Computed values

With r2SCAN, we obtain for the (11-20) surface of NiAgAl2 (R3m) (5.7 Å film) (remark: doubtful) an average DOS within approximately ±0.2 eV of the Fermi level of 0.576 states/eV per atom.
With mBJ, we obtain for a neutral N vacancy (V_N) (next to 1 Ge and 2 Si) in ordered Ge1.5Si1.5N4 (R3) (28-atom host supercell) a net spin magnetic moment per cell of 1 μB and a maximum site-projected spin moment of 0.232 μB.
Calculations on the (110) cubic indium mononitride surface (8.9 Å thin film) with r2SCAN yield a surface energy σ of 1.53 J m-2.
With PBEsol, we obtain for N substituting for O (3-fold site) in MgTiO3 (C2/m) (1 in 18) a unit-cell parameter a of 11.22 angstrom, a b-axis length of 2.941 angstrom, a length of lattice vector c of 6.533 angstrom, a mean dopant–neighbour distance over the 3 closest atoms of 1.970 angstrom and a relative change in mean atomic volume of 0.446 %.
Calculations on the (010) face of ditantalum pentoxide (Ta2O5) (Cmmm) (13.1 Å thin film) with MACE-MPA-0 (machine-learned potential) yield a surface energy σ of 0.69 J m-2.
With PBE, we obtain for a (0001)-oriented slab of cobalt metal (Co) (roughly 10 Å in thickness, outermost Co sites occupied by Ni) a magnetic moment of 1.24 μ_B/atom.
Calculations on Y2CoAgSb2 (R3m) with r2SCAN (remark: doubtful: it includes the strain energy of another functional's geometry) yield a heat of formation of -0.72 eV atom⁻¹.
With rev-vdW-DF2, we obtain for the (010) ordered Sc0.6In0.4N surface (Immm) (6.8 Å thin film) (remark: doubtful: it includes the strain energy of another functional's geometry) a surface energy σ of 1.23 J m-2.
With PBE+D3(BJ), we obtain for the (110) ordered LiCl0.5Br0.5 surface (P4/mmm) (10.7 Å thin film) a CBM depth below vacuum of 1.40 eV.
Calculations on the (100) MnCoB2 surface (Pmn2_1) (9.1 Å thin film) with PBE yield a magnetic moment of 0.52 μ_B/atom.
Calculations on the (010) face of calcium magnesium silicide (CaMgSi) (Pnma) (4.4 Å thin film) with PBEsol yield a mean nearest-neighbor separation of 2.712 angstrom, a separation of the film's two opposite outermost atomic planes of 2.192 angstrom and a smallest interatomic separation of 2.627 angstrom.
Calculations on a sheet of SnBiInTe4 (R3m) (1 layer) with r2SCAN yield a theoretical minimum direct energy gap of 0.819 eV.
Calculations on the (100) MgZn2Te3 surface (Imm2) (8.7 Å thin film) with r2SCAN yield a CBM depth below vacuum of 3.06 eV.
Calculations on a 2D form of gallium monosulfide (GaS) (R-3m) (1 ML) with SevenNet-l3i5+D3(BJ) (machine-learned potential) yield a cleaving energy of 0.30 J m-2.
Calculations on ordered In0.75Ga0.25P (Cm) with PBEsol yield a unit-cell parameter a of 7.062 angstrom, a b-axis length of 4.082 angstrom, a length of lattice vector c of 13.56 angstrom, a mass density of 4.642 g/cm^3, a mean nearest-neighbor separation of 2.470 angstrom and an average bond length from Ga to its 4 closest atoms of 2.430 angstrom.
Calculations on Sn replacing Ta (Sn_Ta) in TaGeSi (P3_212) (site fraction 1/9) with PBEsol (remark: doubtful: it includes the strain energy of another functional's geometry) yield a ΔE_sub of 4.33 eV.
Calculations on a neutral Nb vacancy (V_Nb) (next to 4 C and 2 O) in Nb2OC (Imm2) (36-atom host supercell) with r2SCAN (remark: doubtful: the moment doesn't fit the electron count, so bands are partly filled on this k-mesh) yield a net spin magnetic moment per cell of 0.759 μB and a maximum site-projected spin moment of 0.089 μB.
In the lab, CsCl (Pm-3m) shows an ionisation energy of 7.71 eV (photoelectric threshold). Calculations on the (001) rock-salt caesium chloride surface (3.5 Å thin film) with r2SCAN yield an IP of 5.92 eV.
With PBEsol, we obtain for the (10-10) Mo3CrN4 surface (P-3m1) (7.3 Å thin film) (remark: doubtful) a mean nearest-neighbor separation of 2.046 angstrom, a separation of the film's two opposite outermost atomic planes of 6.277 angstrom and a smallest interatomic separation of 1.912 angstrom.
With AM05, we obtain for Pb3CdSe2Te2 (R3m) (remark: doubtful: it includes the strain energy of another functional's geometry) a heat of formation of -0.42 eV atom⁻¹.
Calculations on TiCoSi (Pnma) with PBE yield an average DOS within approximately ±0.4 eV of the Fermi level of 0.774 states/eV per atom.
With PBE, we obtain for the (100) TaNbCTe surface (Imm2) (9.6 Å thin film) a mean nearest-neighbor separation of 2.319 angstrom, a separation of the film's two opposite outermost atomic planes of 9.114 angstrom and a smallest interatomic separation of 1.986 angstrom.
Calculations on Co2Ni3Si10 (C2/m) with LDA yield an average DOS within approximately ±0.4 eV of the Fermi level of 0.215 states/eV per atom.
With SevenNet-l3i5 (machine-learned potential), we obtain for In substituting for Ti in HfTiO4 (Pmc21) (1 in 4) a ΔE_sub of 5.95 eV.
With GLLB-SC, we obtain for Mg3Cd3Zn6Se8S4 (Cm) a theoretical band gap Eg of 2.38 eV.
Calculations on the (0001) face of vanadium digermanide (VGe2) (P6_222) (10.9 Å thin film) with r2SCAN (remark: doubtful) yield a WF of 4.32 eV.
Calculations on the (111) L12 HfRh3 surface (6.8 Å thin film) with r2SCAN (remark: doubtful: it includes the strain energy of another functional's geometry) yield a surface energy σ of 2.30 J m-2.
Calculations on PtCoCu6 (P4/mmm) with PBE yield a magnetic moment of 0.18 μ_B/atom.
Calculations on O replacing N (O_N) in HfNb3C2N2 (P-6m2) (site fraction 1/8) with r2SCAN yield an average DOS within approximately ±0.4 eV of the Fermi level of 0.345 states/eV per atom.
With rSCAN, we obtain for the (100) surface of KZnBi (P4/nmm) (4.7 Å film) (remark: doubtful: it includes the strain energy of another functional's geometry) a surface energy σ of 0.27 J m-2.
With PET-MAD-S 1.6 (machine-learned potential), we obtain for NbWO4 (Cmmm) (remark: without LO-TO splitting) a maximum zone-center phonon frequency (no LO-TO splitting) of 713 1/cm.
With PBE0@PBE, we obtain for PbCa2F6 (P-3m1) a theoretical band gap Eg of 6.80 eV.